Simulation summary

Fe3CoPtNi7 (space group Pmmm); EAM (force field); bulk modulus B_0: 168 GPa
AgAu3Sn (space group C2/c); PBEsol; bulk modulus B_0: 127 GPa
CuAuSn6 (space group R-3); SevenNet-l3i5 (machine-learned potential); bulk modulus B_0: 49 GPa
Au2AgSn (space group P4/mmm); PBEsol; bulk modulus B_0: 116 GPa